rhenium tetraboride in P6₃/mmc | DFT-r2SCAN | incompressibility 323 GPa
Ba5Sn4O13 in P4/mmm | DFT-HSE06 | calculated min. direct gap 2.85 eV | calculated band gap including spin-orbit coupling 2.65 eV
Y2Zr6N9 in P-31m | DFT-r2SCAN | volume per atom 13.3 A^3/atom
Na₂Ni₃Ge₅ in Ibam | r2SCAN+rVV10 | density 6.13 g/cm^3 | E_compound − E_competing phases 72 meV atom⁻¹ | atomisation energy per atom 3.91 eV per atom | DOS(E_F) 0.36 per eV per atom
BaYScTe₄ in Pnma | DFT-r2SCAN | magnetic moment per atom 0.00 Bohr magnetons per atom
FeCoSi₂ in P2₁/m | DFT-r2SCAN | largest site-resolved magnetic moment 1.71 μ_B | μ_0M 0.00 T | magnitude of the spin polarization at the Fermi level 0.00 % | lowest energy among non-FM spin configurations, referenced to FM -43 meV per magnetic atom
germanium monosulfide in R-3 | DFT-HSE06 | calculated band-gap energy 1.05 eV; vs experimental value: GeS (phase not stated): band gap 1.65 eV (direct)
LiVMoO₆ in C2/m | DFT-HSE06 | calculated band-gap energy 4.13 eV
V₃Mo₂Re₄N₈ in Pmn2₁, (001) slab | DFT-r2SCAN | specific surface energy 2.83 J m⁻²
Na₈GdGa₆Ge₅O₂₄(CH₄)(BH₄) in P2 | DFT-r2SCAN | density 3.19 g/cm^3 | E_compound − E_competing phases 87 meV atom⁻¹ | atomisation energy per atom 4.48 eV per atom
K₂SbAsF₁₀ in P1 | r2SCAN+rVV10 | modulus of rigidity (G) 9 GPa | Young's modulus 24 GPa
cubic perovskite SrNbO₃, temperature: 1600 | PET-MAD, by classical dynamics at 300 K | α_L(300 K) from MD with a universal MLIP 10.2 ppm/K
Cu5MnSe4 in Imma, (011) surface | DFT-r2SCAN | specific surface energy 0.36 J m⁻²
lanthanum oxyiodide in P4/nmm | DFT-r2SCAN | magnetic moment per atom 0.00 Bohr magnetons per atom
In₂Hf₃O₉ in C2 | DFT-r2SCAN | density 9.05 g/cm^3 | E_compound − E_competing phases 92 meV atom⁻¹ | atomisation energy per atom 6.55 eV per atom
GdAg₉Au₁₇ in Cm | DFT-r2SCAN (remark: the magnetic order is undecided) | largest site-resolved magnetic moment 7.04 μ_B | μ_0M 0.00 T | magnitude of the spin polarization at the Fermi level 0.00 % | lowest energy among non-FM spin configurations, referenced to FM -2 meV per magnetic atom
KNaBi₂Ti₂O₈ in P2₁ | r2SCAN+rVV10 | magnetic moment per atom 0.00 Bohr magnetons per atom
BaLaF₅ in C2/c | r2SCAN+U | density 5.33 g/cm^3 | E_compound − E_competing phases 30 meV atom⁻¹
BiPaO₄ in I4₁/amd, ion: O, by: vacancy, directions: 3 | r2SCAN (on a learned potential's structures, which DFT didn't relax again where its forces were small, with any size correction from that potential's own relaxations) | 3D O vacancy migration barrier 0.63 eV
Nd3CuO6 in P2/m, (110) surface | DFT-r2SCAN | specific surface energy 0.91 J m⁻²
Zr₃Ta₂Zn₃C in P6₃/mcm | DFT-PBEsol | calculated band-gap energy 0.00 eV
PbCu₁₆In₈B₇Se₃₁Cl in P1 | r2SCANh | heat of formation -0.41 eV per atom
Mn₃FeAl₄ in P4/mmm | DFT-r2SCAN | density 5.01 g/cm^3 | E_compound − E_competing phases 14 meV atom⁻¹ | atomisation energy per atom 3.88 eV per atom | DOS(E_F) 0.49 per eV per atom
CsTa₃W₄SnSb₂ in C2/m | r2SCAN+rVV10 | incompressibility 71 GPa